Computed values

4H-SiC (P63mc) with Bi on 2.08% of the Si sites (1.0×10²¹ cm⁻³), periodic array of neutral dopants, site beside 4 C (quasi-cubic), at the undoped r2SCAN lattice, site symmetry 3m, no spin-orbit coupling by TASK on r2SCAN geometries (remark: not checked against measurements; another form is close in energy, and other methods may prefer it) => calculated majority-spin in-gap impurity band centroid above the valence band edge 2.76 eV, calculated lower edge of the spin-up (majority) impurity band in the bandgap relative to EV 2.29 eV, calculated upper limit of the majority-spin band of impurity gap states above the valence-band maximum (VBM) 2.98 eV, majority-spin in-gap impurity band (IB) filling factor 63 %, in-gap IB weight on Bi (majority spin, ↑) 31 %, contribution from the neighbours of Bi to the impurity band in the band gap (majority spin) 39 %
SiC (P6_3mc, No. 186), Pb substituting for Si at the (0001) triple Shockley-type stacking fault, (5,3) in Zhdanov notation,, 4H polytype, Zhdanov numbers counted towards the Si face, charge 0 by r2SCAN (VASP) => Bader charge of Pb at the site nearest the fault plane 1.1 e, closest lead–carbon contact at the position nearest the plane of the fault 2.147 Å, Pb off-site displacement (site nearest the fault plane) 0.00 Å, Q_Bader(Pb), far from the fault 1.1 e, minimum Pb–C distance far from the fault plane 2.150 Å, Pb off-site displacement (far from the fault plane) 0.01 Å
the reaction cyclo[C(C(CH2)(CH3))CHCHC(CH3)CHCH]* + O* → cyclo[C(C(CH)(CH3))CHCHC(CH3)CHCH]* + OH* on Ru(0001) by RPBE//rev-vdW-DF2 (remark: not checked against measurements) => ΔE of reaction with adsorbates at infinite separation 0.47 eV
clean Mo(110) vs. a-Si3N4, σ(NH2) = 4.3 nm⁻², σ(NH) = 4.3 nm⁻², initial uptake of bis(ethylbenzene)molybdenum after the inhibitor 3-hexyne (100 Pa; a full layer wherever it stays), precursor at 10 Pa by transition-state theory on r2SCAN+rVV10 (no better than guessing on published processes) (remark: this method missed its lab check on sticking probabilities; first steps on ideal surfaces, not a film's selectivity; one patch of a glass that a learned potential made; the slab has a lower form; this approach missed its lab check on selectivity; uptake on Mo(110) is rough; uptake on Si3N4 is rough) => log10[uptake rate on Mo(110) / uptake rate on Si3N4] at 150 °C -0.6, log10[uptake rate on Mo(110) / uptake rate on Si3N4] at 250 °C -0.3, log10[uptake rate on Mo(110) / uptake rate on Si3N4] at 350 °C -0.1